Compound  Space group  Case  Functional  Remark  Result
In2BNAs2  Cm  cell parameters taken from In2BNP2  LDA  -  density of states within about 0.2 eV of the Fermi level 0.088 states/eV per atom
Pt5S3Se5Te2  P3m1  -  rVV10  -  lowest optical phonon at the zone centre (negative if imaginary) 14.54 cm⁻¹
potassium hafnium iodide (K2HfI6)  R-3  -  TASK  doubtful  electron effective mass 1.61 electron masses
YTlSSe  P-6m2  -1.2% uniaxial strain along [0001]  r²SCAN  -  lattice constant a 4.096 Å; lattice constant c 15.12 Å; density 6.111 g/cm³; mean distance to the nearest neighbour 2.917 Å; shortest distance from Tl to its first shell of neighbours 3.245 Å; longest distance from Tl to its first shell of neighbours 3.290 Å
In5SnBi2SbTe  P1  -  MACE-MPA-0+D3(BJ) (machine-learned potential)  -  bulk modulus 39 GPa
barium tantalum oxide (Ba2Ta2O7)  Imma  shear strain of +3.6% between the [001] and [010] directions  r²SCAN  without LO-TO splitting  highest zone-center phonon 866 cm⁻¹
Mn3Ni  Pm-3m  -  PBEsol  doubtful  bulk modulus 297 GPa
sodium magnesium aluminum sulfide (NaMg2AlS4)  I-42m  -2.4% isotropic strain within the (100) plane  PET-OMat-S (machine-learned potential)  -  volume 22.7 Å³ per atom